Calculated properties

At the GW (G₀W₀@r²SCAN) level, AlReGe [P4/nmm, no. 129] shows a theoretical lowest direct bandgap of 0.842 eV.
According to MACE-MPA-0 (machine-learned potential), ordered LiIn₀.₅Al₀.₅Se₂ [I4̄, no. 82] has a formation enthalpy of -1.00 eV/atom.
According to PET-MAD-S 1.6 (machine-learned potential), InAl5P3Sb3 [P3m1] has an elastic modulus C44 of 28.89 GPa, a VRH Poisson's ratio of 0.283, a Vickers hardness predicted by an empirical model of 4.670 GPa, a longitudinal sound speed in the polycrystalline material of 5.162 km/s, a S-wave velocity of the polycrystalline material of 2.841 km/s and a Debye temperature ΘD from the average sound velocity of 320.0 K.
At the DFT-LDA level, Zn₂AgAu₂Ca [P3̄m1, no. 164] (remark: without LO-TO splitting) shows a top zone-centre optical mode of 233 cm⁻¹.
According to DFT-LDA, InGaPSb [R3m] has a formation enthalpy of -0.13 eV/atom.
At the HSE level, BiCuSe₂ [R3m, no. 160] shows a theoretical lowest direct bandgap of 0.662 eV.
According to HSE, AgNaK₂F₆ [Fm3̄m, no. 225] (in the K₂NaCuF₆ lattice) (remark: doubtful: a missing or small moment may come from starting with too little spin, or none) has a frequency of the lowest Γ-point optical mode (negative values denote imaginary frequencies) of -2228 cm⁻¹.
At the PET-OMAD-S (machine-learned potential) level, AlTlSrTeSe₃ [Aem2, no. 39] shows a B0 of 27 GPa.
At the optB88-vdW level, MgHgZn2Se4 [R3m] (remark: doubtful: it includes the strain energy of another functional's geometry) shows a formation enthalpy of -0.70 eV/atom.
At the GGA-PBEsol level, Ga₂InB₂P₅ [R3m, no. 160] (pressure: 1.5 GPa) shows a frequency of the lowest Γ-point optical mode (negative values denote imaginary frequencies) of 43.41 cm⁻¹.
According to GGA-PBEsol, ordered Cs₀.₅K₀.₅NaTe [P4mm, no. 99] has an elastic modulus C13 of 13.47 GPa, an elastic modulus C33 of 24.15 GPa, an elastic modulus C44 of 6.38 GPa, a VRH Poisson's ratio of 0.300, a longitudinal sound speed in the polycrystalline material of 2.788 km/s and a S-wave velocity of the polycrystalline material of 1.491 km/s.
According to GGA-PBEsol, Ti8PbGe3 [Imm2] (at 2.5 GPa) has a theoretical E_gap of 0.00 eV.
At the GGA-PBEsol level, ordered Hg₀.₅Cd₀.₅Se₀.₇₅Te₀.₂₅ [Pm, no. 6] (biaxial ε∥ = +1.5%, (100) plane) shows a mean atomic volume of 30.4 Å³/atom.
At the MACE-MPA-0 (machine-learned potential) level, MoAl4 [R-3m] shows a B0 of 100 GPa.
According to HSE, HgMn₄SeTe₄ [I4̄, no. 82] (in the Cd₄HgSeTe₄ lattice) has a mean nearest-neighbour (NN) spacing of 2.746 Å and an average Mn-site bond length (4 nearest neighbors) of 2.787 Å.
At the GGA-PBEsol level, InScRbCsO₄ [P2/m, no. 10] (remark: without LO-TO splitting) shows a top zone-centre optical mode of 486 cm⁻¹.
At the GAM level, Ra2YMoO6 [Fm-3m] (-0.75% biaxial strain in the (001) plane) shows a density of electronic states g(E) within roughly 0.2 eV on either side of the Fermi level of 0.449 states/eV per atom, an energy difference ΔE with respect to the unstrained lattice of 1.698 meV/atom and an avg. in-plane stress (+ = tension) of -1.975 GPa.
At the MACE-MPA-0 (machine-learned potential) level, NiLaSi₂ [R3̄m, no. 166] shows a mean atomic volume of 18.2 Å³/atom.
At the r²SCAN+D3(BJ) level, ordered Hf₀.₂Zr₀.₈S₀.₆Se₁.₄ [P3m1, no. 156] (+2% [112̄0] uniaxial strain) shows an average Poisson strain of -0.394 %.
At the HSE level, ZrScN₂ [P4/mmm, no. 123] (-1% [110] uniaxial strain) (remark: without LO-TO splitting) shows a top zone-centre optical mode of 546 cm⁻¹.
In the lab, CuBiS2 (Pnma) shows a band gap of 1.65 eV (approximate value). According to HISS, CuBiS2 [R-3m] has a theoretical lowest direct bandgap of 2.765 eV.
According to MACE-MPA-0 (machine-learned potential), ordered ZnS₀.₈Te₀.₂ [P3m1, no. 156] has a mean atomic volume of 21.9 Å³/atom.
At the PET-OMat-S (machine-learned potential) level, Co₂BaSb₂ [I4/mmm, no. 139] shows a mean atomic volume of 23.5 Å³/atom.
At the MACE-MPA-0 (machine-learned potential) level, B₇N₅P₂ [I4̄m2, no. 119] (remark: doubtful: it relaxed to a cell whose proportions differ from the given one's by over 8%) shows an elastic modulus C44 of 198.9 GPa, a VRH Poisson's ratio of 0.253, a Vickers hardness predicted by an empirical model of 26.08 GPa, a longitudinal sound speed in the polycrystalline material of 12.49 km/s, a S-wave velocity of the polycrystalline material of 7.181 km/s and a Debye temperature ΘD from the average sound velocity of 1221 K.
At the HSE level, Ga₂Zr [Cmcm, no. 63] shows a theoretical E_gap of 0.00 eV.
At the HSE level, ordered LaNiAs₀.₅P₀.₅ [P6̄m2, no. 187] shows a formation enthalpy of -1.28 eV/atom.
According to DFT-LDA, AlGa2NAs2 [Imm2] (remark: without LO-TO splitting) has a top zone-centre optical mode of 485 cm⁻¹.
At the HSE level, H2Ba2SOI2 [Cm] (on the lattice of H2Pb2SOI2) shows a theoretical E_gap of 3.61 eV.
At the MACE-MPA-0 (machine-learned potential) level, Ga₂MgSi₂ [I4/mmm, no. 139] (remark: without LO-TO splitting) shows a top zone-centre optical mode of 241 cm⁻¹.
According to GGA-PBEsol, GaBaH₅ [P2₁, no. 4] (remark: without LO-TO splitting) has a top zone-centre optical mode of 1914 cm⁻¹.
At the r²SCAN level, MgBaAsF [P4/nmm, no. 129] (in the BaMgPF lattice) shows a total (electronic + ionic) dielectric constant of 12.1.
According to PET-MAD-S 1.6 (machine-learned potential), SnGaMg₄ [P4/mmm, no. 123] has a B0 of 44 GPa.